Computed values

Crystal & Space group & System & Functional & Remark & Epl of the lowest plasmon mode (best-conducting or average polarization) [eV] \\
\hline
Mg23 N3 Sb3 & P4mm, tetragonal & wavelength: 800, thickness: 10 & r2SCAN, for the best-conducting or the mean polarisation & above a zero of ε1 at 3.11 eV that is too damped to count & 13.49 \\
Hf18 Li5 Mg1 N24 & P-3m1, trigonal & wavelength: 633, thickness: 10 & PBEsol, for the best-conducting or the mean polarisation & - & 1.82 \\
Al1 I3 La2 & P-3m1, trigonal & wavelength: 555, thickness: 200 & PBEsol, for the best-conducting or the mean polarisation & above a zero of ε1 at 0.97 eV that is too damped to count & 14.19 \\
Th2Te5 & C2/m & - & r2SCAN+D4, for the best-conducting or the mean polarisation & above a zero of ε1 at 1.95 eV that is too damped to count & 15.89 \\
N36 Sc17 Ti18 & C2/m, monoclinic & - & r2SCAN, for the best-conducting or the mean polarisation & above a zero of ε1 at 1.80 eV that is too damped to count & 13.10 \\
YMg3Hf12C4N12 & R-3m & - & r2SCAN, for the best-conducting or the mean polarisation & - & 2.00 \\
LiBi2 & Pnnm & - & r2SCAN, for the best-conducting or the mean polarisation & above a zero of ε1 at 5.17 eV that is too damped to count & 13.30 \\
Ru1 Si1 Ta1 & Pnma, orthorhombic & - & r2SCAN, for the best-conducting or the mean polarisation & above a zero of ε1 at 0.83 eV that is too damped to count & 22.56 \\
Mg1 O4 Ti2 & R3m, rhombohedral & wavelength: 633, thickness: 10 & r2SCAN, for the best-conducting or the mean polarisation & above a zero of ε1 at 0.41 eV that is too damped to count & 1.85 \\
MgZr2N3 & Immm & - & r2SCAN+rVV10, for the best-conducting or the mean polarisation & - & 2.15 \\
Al1 N1 Zr3 & Cmcm, orthorhombic & - & r2SCAN, for the best-conducting or the mean polarisation & above a zero of ε1 at 2.05 eV that is too damped to count & 16.59 \\
ZnSc8Hf6N15 & R-3m & - & r2SCAN, for the best-conducting or the mean polarisation & - & 2.06 \\